DFT results

PBEsol predicts that hexagonal Bi₃CuSm₅ [P6₃/mcm, hexagonal] has a mass density of 9.85 g/cc and a DOS at EF of 1.00 per eV per atom. r2SCAN predicts that βII-lithium iron orthosilicate has a mass density of 3.29 g/cc, an E_hull (compound itself excluded from the hull) of 35 meV per atom and an atomization energy per atom of 5.36 eV atom⁻¹.